- amorphous In-Ga-Zn oxide (In:Ga:Zn = 5:1:6), O atom (of a hydroxyl; neighbours Zn at 1.90 Å (which has 4 O), In at 2.34 Å (4 O); H at 0.971 Å; 0.97 Å from the defect) at interstitial H (charge -1; as a hydroxyl; nearest metals Zn at 2.3 Å, Zn at 2.4 Å, In at 2.7 Å, In at 2.7 Å and In at 3.1 Å): r2SCAN ΔSCF (remark: a learned potential made the glass; metals trap two of the electrons, and in HSE06 such forms are almost never as stable as charge +1; includes a lasting rearrangement of the glass; without the cell's charged background, about 0.2 eV higher per unit of positive charge) ΔEB(O 1s) with respect to the pristine-film O average 0.62 eV
- gas-phase dissociative ionization e⁻ + ZrCpMe3 → ZrCpMe2⁺ + CH3 + 2 e⁻: r2SCAN-D4//ωB97X-D3(BJ) (remark: not checked against measurements) minimum energy thermochemically required for the reaction at 0 K 8.76 eV
- Ru atom occupying an Ta site in amorphous Ta75Si25, averaged over sites: PBEsol on r2SCAN geometries (remark: not checked against measurements; a learned potential made the glass) energy of substitution with Ru and Ta chemical potentials taken from the bulk elements -0.71 eV
- amorphous SiO2 with 4.1 OH per nm², reaction O-H* + HfCp(NMe2)3 → O-Hf(NMe2)3* + CpH (HfCp(NMe2)3 = (cyclopentadienyl)tris(dimethylamido)hafnium), 1.45 nm² cell: optB88-vdW//r2SCAN+rVV10 (remark: not checked against measurements; includes a surface proton's move; one patch of a glass that a learned potential made; the slab has a lower form) reaction energy from the separated reactants to the adsorbed products -1.49 eV, reaction energy to the fully separated products, referenced to the separated reactants -1.03 eV, desorption energy of the gaseous by-product 0.46 eV
- Ta3N5 [Cmcm, orthorhombic], H(N) center, 8f Wyckoff site, 3 Ta neighbours at a mean 2.01 Å, elemental reservoirs: rev-vdW-DF2 with HSE06 band edges (remark: not checked against measurements) E_form (EF at midgap) 0.78 eV, thermodynamically stable charge state at EF = E_VBM + Eg/2 2 e
- thermal ALD of Rh on Rh(111) from RhH(PF3)4, then H2, doses: 10 Pa for 2 s then 100 Pa for 10 s, with 5 s purges: a mean-field microkinetic model on optB88-vdW//rev-vdW-DF2 (worse than guessing on published processes) (remark: this model missed its lab check; no growth of Rh, with solid Rh2P favoured; that may be false, as this functional puts deposition too far uphill; the precursor alone deposits more if its residues can form a compound; not yet steady; a gap in growth may be false, as a full layer can jam in the model) net GPC (Rh, 200 °C) 0.025 atoms/nm²
- layered hexagonal phase of Al0.75Sc0.25N with a lanthanum cation fraction of 16.7%, constrained to stay flat, +1% biaxial strain relative to the wurtzite phase's (0001) plane, one Al28Sc12La8N48 SQS cell: DFT (PBEsol) (remark: not checked against measurements) lattice constant a 3.401 angstrom, c-axis lattice constant 4.762 angstrom
- electron-impact cracking of IrOBr2 gas to IrOBr⁺ + Br + 2e⁻: r2SCAN-D4//ωB97X-D3(BJ) (remark: not checked against measurements) minimum energy thermochemically required for the reaction at 0 K 12.53 eV
- gaseous [Mo(NH2)5]2: r2SCAN-D4//PBE0-D3(BJ) (remark: a ground state's spin is unsure) singlet–triplet splitting, ET − ES 0.5 kJ/mol
- ScBr3 + AlH3 → ScHBr2 + AlH2Br (gas-phase ligand exchange): PBE0-D3(BJ)//ωB97X-D3(BJ) (remark: not checked against measurements) enthalpy change of the reaction at 298 K 61.2 kJ/mol
- Ir(111), with a quarter layer of O in fcc hollows (2×2), C atom (bonded to H and 2 C, and to Ir of the surface; C-C 1.42 to 1.47 Å, C-surface Ir 2.30 Å; one of 2 alike) of intact adsorbed benzene, coverage 0.98 per nm²: PBEsol ΔSCF on r2SCAN+rVV10 geometries (remark: not checked against measurements; a bond of the surface opens) core-level C 1s binding-energy shift (relative to C bonded to H and 2 C in gaseous C6H6, after adding the adsorbate-free surface's work function) -0.27 eV
- MgO [Fm-3m], Li on Mg's site, in its lowest form at each charge: hybrid DFT (HSE06) (remark: the supercell may bias an open shell's anisotropy; not checked against measurements) ΔEf (q = +1, EF = E_VBM) at a hydrostatic volume change ΔV/V0 = -1.5% 21 meV, ΔEf (q = +1, EF = E_VBM) at a hydrostatic volume change ΔV/V0 = +1.5% -25 meV, strain-induced shift in formation energy for the lowest-energy defect orientation, uniaxial stress along [110], -1% strain, q = +1, EF = E_VBM 14 meV, strain-induced shift in formation energy for the lowest-energy defect orientation, uniaxial stress along [110], +1% strain, q = +1, EF = E_VBM 11 meV